According to r2SCAN, a Cl(i)^{0} center in CsCdVCl6 [P312] (27 atoms per supercell, pure elements as reference) (remark: doubtful: the cells may be in different spin or electronic states, so their differences needn't come from the stated change) has a formation energy of -0.51 eV. At the r2SCAN level, a Bi(Si) center (next to 3 C and 1 Ge) in ordered Sn0.5Si1.5GeC [P3m1] (1 in every 12 substituted) shows a N(E) within ~0.4 eV of EF of 0.104 states/eV per atom. At the MS2 level, a (010)-oriented RbBeCl3 surface [Cmc2_1] (20.6 Å thick film) (remark: doubtful: it includes the strain energy of another functional's geometry) shows a surface formation energy of 0.11 J m⁻². At the BEEF-vdW level, ordered Zn0.6Cd0.4S0.8Se0.2 [P1] (remark: doubtful: it includes the strain energy of another functional's geometry) shows an alloy formation enthalpy from the I-4 parent compounds Cd5S4Se and Zn5S4Se of 8.405 meV per atom. At the r²SCAN+D3(BJ) level, a Sb(Bi)^{0} center (site 1 of 3) in Bi3SbSe3Te3 [Cm] (30-atom host supercell) shows a mean radial displacement of the defect's first coordination shell (positive outward) of -0.035 Å and a maximum atomic displacement in the host lattice of 0.066 Å. According to HSE06, a Hf(Sc) center (3-fold site) in Sc3C2Sb [P6_3/mmc] (1 in every 18 substituted) (remark: doubtful: the cells may differ in a second way, such as a distortion that only some of them made, so their differences needn't come from the stated change) has a substitution energy E_sub of -1.53 eV. At the mTASK level, ordered PtSSe0.75Te0.25 [P3m1] shows a N(E) within ~0.4 eV of EF of 0.131 states/eV per atom. According to PET-MAD-S 1.6 (machine-learned potential), SrPd2GaSi [P4/nmm] has a lowest Γ-point phonon frequency excluding acoustic modes (imaginary reported as negative) of 65.00 cm⁻¹. According to PBEsol, CsAsH [C2/m] has a hole effective mass mh* harmonically averaged over directions of 0.463 m_e, a Voigt–Reuss–Hill shear modulus of 6.54 GPa, a VRH Young's modulus of 16.45 GPa, a ν_VRH of 0.257 and a polycrystalline longitudinal elastic wave velocity vl of 2.177 km/s. According to rVV10, AsSeCl [P3m1] has a hole effective mass mh* harmonically averaged over directions of 0.742 m_e, a Voigt–Reuss–Hill shear modulus of 18.64 GPa, a VRH Young's modulus of 47.15 GPa, a single-crystal elastic constant C11 of 83.77 GPa, a single-crystal elastic constant C12 of 24.32 GPa and a single-crystal elastic constant C13 of 16.97 GPa. According to PBEsol, a (110)-oriented PdAgZn2 surface [Fm-3m] (10.8 Å thick film) has an E_vac − EF of 4.68 eV. At the HISS level, a film with its surfaces parallel to the (110) planes of Pt3Pd2 (film thickness ~8 Å, {100}-oriented with respect to the parent cubic axes) shows a N(E) within ~0.2 eV of EF of 0.774 states/eV per atom. According to rVV10, a sheet of Sn4GeS5Se5 [Cm] (1 layer) has a cleavage energy of 0.38 J m⁻². At the PBEsol level, bismuth oxysulphide [Pnnm] shows a volume per atom of 17.4 A^3/atom. According to HSE06, Ti5GeSb2 [C2/c] has a N(E) within ~0.4 eV of EF of 0.556 states/eV per atom. At the r2SCAN level, a Li(Ge) center in thortveitite-type scandium digermanate (12.5% Li doping) shows an a-axis length of 6.556 Å, a b-axis length of 8.770 Å, a lattice constant c of 4.923 Å, a mean dopant–neighbour distance over the 4 closest atoms of 1.938 Å and a relative change in mean atomic volume of 0.562 %. According to HSE06, La2Ni3IrGe4 [P4mm] has a N(E) within ~0.4 eV of EF of 0.471 states/eV per atom. At the HSE06 level, a Ti(i)^{0} center in Nb3TiC2Ge2 [P3m1] (32-atom host supercell) shows a N(E) within ~0.4 eV of EF of 0.341 states/eV per atom. According to EAM (force field), Pt6AgAu3Cu4 [P1] has a bulk modulus B0 of 209 GPa. According to r2SCAN, a (10-11)-oriented RuPt2Al4 surface [R-3m] (10.8 Å thick film) has a mean nearest-neighbour distance of 2.495 Å, a film thickness (nucleus to nucleus) of 9.634 Å and a closest atom–atom distance of 2.448 Å. According to HSE06, a V(N)^{0} center (site 2 of 6) in YScAlN3 [P3m1] (48 atoms per supercell, pure elements as reference) (remark: doubtful: it includes the strain energy of another functional's geometry) has a formation energy of 2.84 eV. According to r²SCAN+rVV10, the (11-20) surface of Cd3S2Te [P3m1] (4.3 Å film) has an IP of 5.98 eV. At the MACE-MPA-0 (machine-learned potential) level, a neutral Pd vacancy (site 2 of 5) in Pd12Ag3Cu [P4/mmm] (32-atom cell, from the pure elements) shows a formation energy of 1.14 eV. At the r2SCAN level, SrCu3Si2 [P6_3/mmc] shows an a-axis length of 4.030 Å, a lattice constant c of 14.39 Å, a density of 5.487 g cm⁻³, a mean nearest-neighbour distance of 2.528 Å and a closest atom–atom distance of 2.357 Å. At the LDA level, the (010) surface of Y3Sc2InN6 [Cmmm] (14.2 Å film) shows a conduction band minimum below the vacuum level of 3.22 eV. At the HSE06 level, a (001)-oriented Y2OS2 surface [P2_1/c] (13.4 Å thick film) shows an IP of 6.69 eV. At the PBEsol+DMFT level, a Ti(Ta) center (site 3 of 3) in HfTa5C6 [C2/m] (1 in every 15 substituted) shows a maximum long-time d-shell magnetic moment in the paramagnetic phase of 0.074 μ_B and a max. d-shell μ_inst of 1.510 μ_B. At the PBEsol level, Sr substituting for K in KRuO4 [I41/a] (1 in 4) shows a substitution energy E_sub of -2.82 eV. According to r2SCAN, a (010)-oriented NbCoB2 surface [Pnma] (7.9 Å thick film) has a N(E) within ~0.2 eV of EF of 0.527 states/eV per atom. According to PBEsol, CoPt2Pd [P4/mmm] has a polycrystalline longitudinal elastic wave velocity vl of 4.839 km/s, a polycrystalline shear wave velocity of 2.520 km/s and a Debye temperature ΘD from the average sound velocity of 349.4 K. At the r2SCAN level, the (11-20) surface of HfZr2S6 [P-3m1] (7.0 Å film) shows an IP of 6.07 eV. At the PBEsol level, a V(Rh)^{0} center in Rh2Pd7 [P-31m] (27-atom cell, Pd-rich growth conditions) shows a formation energy of 1.79 eV.